monoclinic ZnSb₂ [No. 15] was studied in DFT (r2SCAN), where its net magnetization equals 0.0 μB per atom.